First-principles data

DFT (PBE) run on ordered ZnIn0.5Al1.5O4 in R-3m, no. 166, at 4 gigapascals finished: mean electron mass = 0.29 electron masses
RPBE run on GeSi2N4 in Pm, no. 6 finished: mean electron mass = 0.40 electron masses
r2SCAN meta-GGA run on SnHfSr2O6 in Fm-3m, no. 225 finished: mean electron mass = 0.36 electron masses
DFT (PBE) run on silica (SiO2) in Ima2, no. 46, biaxially strained by +2.25% in the (100) plane finished: mean electron mass = 1.56 electron masses [experiment: SiO2 (amorphous): electron mass 0.5 m_e (film, tunnelling effective mass, thermally grown thin oxide, Fowler-Nordheim tunnelling)]
r2SCAN meta-GGA run on WMoSe3Te, sheet, -0.75% uniaxial strain in its plane, at right angles to a shortest lattice vector finished: mean electron mass = 0.49 electron masses
rev-vdW-DF2 run on ordered SnS0.5Se0.25Te0.25 in Pm, no. 6, biaxially strained by -0.5% in the (100) plane finished: mean electron mass = 0.24 electron masses
DFT (PBEsol) run on GaAlP2 in Pmn21, on the lattice of GaAlAs2 finished: mean electron mass = 0.11 electron masses
mBJ run on Al2Y2La2O9 in P3m1, no. 156 finished: mean electron mass = 1.05 electron masses
DFT-LDA run on palladium thiophosphate (Pd3P2S8) in P-3m1, no. 164 finished: mean electron mass = 1.04 electron masses
r2SCAN meta-GGA run on VTaO5 in P2/m, no. 10, in the TaNbO5 lattice (remark: doubtful) finished: mean electron mass = 0.88 electron masses
rev-vdW-DF2 run on PbCdO2 in P4mm, no. 99, at 6 gigapascals (remark: doubtful) finished: mean electron mass = 0.58 electron masses
DFT (PBEsol) run on ordered YSc0.75In0.25N2 in P2/m, no. 10, -1% [001] uniaxial strain (remark: doubtful) finished: mean electron mass = 0.22 electron masses
r2SCAN meta-GGA run on ordered Sn0.25Si0.75C in Amm2, no. 38, +0.8% [100] uniaxial strain finished: mean electron mass = 0.29 electron masses
DFT-LDA run on Ga2S2Te in I41md finished: mean electron mass = 0.36 electron masses
DFT (PBE) run on n = 2 Ruddlesden–Popper Ti2Sr3O7, biaxially strained by +2% in the (001) plane finished: mean electron mass = 0.65 electron masses
DFT (PBE) run on cuprite cuprous oxide finished: mean electron mass = 0.92 electron masses [experiment: electron mass 1 m_e]